formula & space group & method & remark & formation energy [eV per atom] \\
\hline
tetragonal PbSrS$_{2}$ & P4/mmm, tetragonal & r²SCAN & doubtful: it includes the strain energy of another functional's geometry & -1.59 \\
orthorhombic In$_{5}$Sb$_{3}$S$_{3}$ & Pmm2, orthorhombic & PBEsol & - & -0.23 \\
monoclinic Sr$_{3}$Li$_{4}$Ge$_{2}$N$_{6}$ & C2/m, monoclinic & LAK & doubtful: it includes the strain energy of another functional's geometry & -0.72 \\
trigonal AuPdSb$_{2}$ & P$\bar{3}$m1, trigonal & r2SCAN+SOC & - & -0.23 \\